Computed values

| Crystal | Symmetry | System | Method | Remark | Result |
|---|---|---|---|---|---|
| alpha-quartz SiO2 | P3221 | C on Si's site next to F on O's site, in its lowest form at each charge | r2SCAN | the supercell may bias an open shell's anisotropy; not checked against measurements | formation energy sensitivity to equibiaxial tensile strain in the (001) plane for the defect with charge 0, ∂E_form/∂ε -7 meV/%; strain sensitivity of the defect formation energy under [100] uniaxial tensile stress, signed minimum over orientations (q = 0) -23 meV/%; strain derivative of the defect formation energy for uniaxial stress along [100] (tensile strain positive), charge state 0, maximum over defect orientations 24 meV/% |
| elementary step cyclo[C(CH₂CH₃)CH₂CH₂CHCHCH]* → cyclo[C(CH₂CH₃)CH₂CHCHCHCH]* + H* on the Ru(101̄1) surface | - | - | harmonic transition-state theory on r2SCAN+rVV10//rev-vdW-DF2 | the same calculation in rev-vdW-DF2 missed its lab check on barriers | log10 k_fwd (s⁻¹) at 200 °C 13.0; log10 k_fwd (s⁻¹) at 300 °C 13.1; log10 k_fwd (s⁻¹) at 400 °C 13.1; lg(k_rev/s⁻¹) at 300 °C, site-normalised, unit coverages 5.8; log10 of the reactive sticking coefficient at 300 °C 0.0 |
| orthorhombic LaRhZn | Pnma, no. 62 | relaxed using the r2SCAN functional, b the shortest axis and c the longest | r2SCAN with spin–orbit coupling + Boltzmann transport with a constant relaxation time | the same calculation in r2SCAN missed its lab check on Hall coefficients for a constant mean free path; a component's sign depends on the scattering that is assumed; so anisotropic that a polycrystal's value can lie far from the mean | ordinary R_H (B ∥ a, B → 0, 295 K) -6.13 ×10⁻¹⁰ m³/C; 295 K ordinary Hall coeff. (low field, B along b, − for electrons, + for holes) -4.11 ×10⁻¹⁰ m³/C; low-field ordinary Hall coeff. (295 K, B ∥ c, n-type negative) 0.544 ×10⁻¹⁰ m³/C; directional mean of the ordinary Hall coefficient for ω_cτ ≪ 1 at 295 K (R_H < 0 for electrons) -3.23 ×10⁻¹⁰ m³/C |
| the reactant complex of the gas-phase reaction Ru(C2H5)Cp(CO) + Si(OH)(CH3)(OSiH3)2 → RuH(OSi(CH3)(OSiH3)2)(C2H5)Cp(CO) | - | singlet; second reactant: a molecular model of a silanol beside a methyl; surface modeled: a low-k organosilicate | ωB97M-V//ωB97X-D3(BJ) | not checked against measurements | relative enthalpy at 298 K (vs. separated reactants) -44.9 kJ/mol |
| CH2NH adsorbed on Si/Ti-terminated C54-TiSi2(131) (axes a < b < c) | - | - | optB88-vdW//rev-vdW-DF2 | the same calculation in rev-vdW-DF2 missed its lab check | adsorption energy (negative values indicate binding) -2.23 eV; E_form (ref. CH₄(g), NH₃(g), H₂(g)) 0.11 eV |
| HfF₄ (100) | - | ligand transfer F* + Hhfac → hfac* + HF, which hands hfac to a top Hf atom (originally bonded to 6 F), surface area of 1.52 nm² per cell | r2SCAN+rVV10 | this method missed its lab check on barriers | intrinsic barrier from the adsorbed state 0.60 eV; TS energy relative to separated reactants -0.98 eV; reverse reaction barrier with the products still adsorbed 0.37 eV; E_a,overall (largest rise from any state to a later one, incl. desorption) 0.83 eV |
| GaAs(110) clean surface | - | reaction Al (adatom) + Ga (top layer) → Al (top layer) + Ga (adatom) (an adatom's exchange into the top layer), A = 1.35 nm² per surface cell | transition-state theory on RPBE//r2SCAN+rVV10 | not checked against measurements | log10 of the rate constant in s⁻¹ at 400 °C 7.0; log10 of the rate constant in s⁻¹ at 550 °C 8.1; log10 of the rate constant in s⁻¹ at 700 °C 8.8 |
| beta-SiC | - | La incorporated on the C sublattice | HSE06 | not converged with the cell's size; a less sure level; less sure for a partly filled d or f shell; a charge may not be stable; not checked against measurements | transition level ε(+/2+) measured from the VBM 1.73 eV; transition level ε(+/2+) measured down from the CBM 0.50 eV |
| amorphous InGaZnO4 of low density (4.75 g/cm³) | - | Ga atom (neighbours O at 1.73, 1.79 and 1.81 Å; nearest metal Ga at 2.96 Å; 2.45 Å from the defect) at an O vacancy (charge +2; the missing O was bonded to 1 In and 1 Ga; nearest metals In at 2.4 Å, Ga at 2.5 Å, In at 3.0 Å, Ga at 3.3 Å and Zn at 3.3 Å) | r2SCAN | such values missed their lab check; a learned potential made the glass; includes a lasting rearrangement of the glass | ⁷¹Ga quadrupole coupling constant (C_Q) 60.0 MHz; EFG asymmetry parameter η 0.41 |
| the gas-phase reaction BH3 → BH2 + H | - | - | a collision-limit estimate on PBE0-D3(BJ) with Lindemann falloff | not checked against measurements | upper bound on the rate constant as log10(k/s⁻¹), 300 °C, 100 Pa N₂ -27.0 |
| an N vacancy near the interface of Si3N4 on the polar faces of GaN | - | 1.4 Å into the amorphous Si3N4 from interface 2, the N face, (000-1), of GaN against Si3N4, total charge +2, reaction: H in the N vacancy → the vacancy + H on a nearby anion | HSE06 | one path at one site in one model; not checked against measurements | forward reaction barrier 1.04 eV; reverse activation energy 2.66 eV; ΔE_rxn -1.62 eV |
| clean Si(001)-2×1 | - | band of the Si-H stretch of SiH bonded to three Si (one mode per cell) at the reacting site after the step SbH3(g) → SbH2* + H* (at the two atoms of one dimer (bare Si and bare Si)), 2.4 nm² cell | r2SCAN+rVV10 | the product may have lower forms | ω_harm 2162 cm^-1; anharmonic vibrational frequency in the Morse approximation 2082 cm^-1; harmonic wavenumber after deuteration (H → D) 1556 cm^-1 |
| adsorbate-free Si(001)-(2×1) | - | reaction Te (adatom) + Si (top layer) → Te (top layer) + Si (adatom) (incorporation of an adatom), A = 2.36 nm² per surface cell | r2SCAN+rVV10 | - | ⟨r⟩ of the Te–host bonds with Te in the adatom position 2.52 angstrom; mean length of the bonds between tellurium in the uppermost layer and neighbouring host atoms 2.64 angstrom |
| the reaction Rh(C2H4)2(Cp)* + H* → Rh(C2H4)2* + CpH* on Rh(111) | - | - | RPBE//rev-vdW-DF2 | only an estimate, as no saddle converged | E_TS − E_IS, with the reactants adsorbed separately as the initial state 0.64 eV |
| regular Si-Si bond near the interface of SiO2 on relaxed Si0.25Ge0.75(001) | - | 0.7 Å into the Si0.25Ge0.75 from interface 2, total charge +1, reaction: Si-H-Si → Si-Si + H on a nearby anion | HISS + transition-state theory with a kT/h prefactor | one path at one site in one model; the products have a lower arrangement; not checked against measurements | zero-point-corrected log10 of the reverse reaction rate in s⁻¹ at 125 °C -5.1; zero-point-corrected log10 of the reverse reaction rate in s⁻¹ at 400 °C 2.5 |
| aqueous half-reaction [Cu(C2H3O2)2(H2O)3] + e⁻ ⇌ [Cu(C2H3O2)2]⁻ + 3 H2O | - | ligand, in any protonation state: acetate | ωB97M-V/C-PCM//B3LYP-D4 with no outer waters and a literature proton hydration energy | the same calculation in ωB97M-V/SMD missed its lab check | standard half-cell reduction potential versus SHE 0.32 V |
| isolated neutral F–V atom pair | - | lowest-energy state found, classical scattering from the repulsive branch, as a function of c.m. collision energy | scalar-relativistic CCSD(T) | not checked against measurements; less sure, as one determinant describes the pair poorly | momentum-transfer cross section at 3000 eV 0.260 Å² |
| adsorbed SiHCl on Ni–Si-terminated NiSi(010) (lattice constants ordered b < a < c) | - | - | rev-vdW-DF2 | - | Bader charge on the adsorbate (net) -0.14 e; adsorbate-induced work function change, one adsorbate per 1.16 nm² 0.17 eV; highest adsorbate normal-mode frequency (harmonic approximation) 1520 cm^-1 |
| the reaction Al(CH3)3* → Al(CH3)2* + CH3* on Al-terminated θ-CuAl2(001) | - | - | harmonic transition-state theory on r2SCAN+rVV10//rev-vdW-DF2 | the same calculation in rev-vdW-DF2 missed its lab check on barriers | log10 k_fwd (s⁻¹) at 200 °C 10.4; log10 k_fwd (s⁻¹) at 300 °C 10.6; log10 k_fwd (s⁻¹) at 400 °C 10.7; lg(k_rev/s⁻¹) at 300 °C, site-normalised, unit coverages 10.3; log10 of the reactive sticking coefficient at 300 °C 0.0 |
| carbon interstitial in the asymmetric 61.9° (1 5̄ 5)/(7̄ 1̄ 1) coincidence boundary (Σ17) of bcc molybdenum | - | site 14 of 64, sorted from most to least stable with an ML potential, 0.71 solute atoms nm⁻² | r2SCAN | - | shortest C-Mo contact 2.01 angstrom; carbon solute charge by Bader partitioning -1.58 e; Voronoi volume of the C solute 9.6 Å³ |
| IrO_ads → Ir_ads + O_ads on the (211) surface of iridium | - | - | r2SCAN+rVV10//rev-vdW-DF2 | this method puts whole depositions too far uphill | surface reaction energy ΔE, each adsorbate in its own cell 0.08 eV |
| single Bi atom on freestanding 1H-MoSe₂ monolayer with two adjacent Se column vacancies (four Se atoms missing) | - | at its landing site | r2SCAN+rVV10 | this method missed its lab check | atom–sheet distance, measured from the sheet's mid-plane 2.02 angstrom |
| gaseous SnF4 | - | name: tin tetrafluoride | ωB97M-V//ωB97X-D3(BJ) | - | positive-ion energy change on relaxing from the neutral's geometry -1.30 eV; anion relaxation energy (E_relaxed − E_neutral geometry) -0.96 eV |
| clean Si0.5Ge0.5(001)-2×1, strained to the lattice of Si (−2.0%) | - | reaction AsH3(g) → AsH2* + H* (dissociative adsorption) at the two atoms of one dimer (bare Si and bare Si), 2.36 nm² cell | r2SCAN+rVV10 | one random arrangement of the alloy | new As-Si bond length in the product 2.38 angstrom; new H-Si bond length in the product 1.49 angstrom |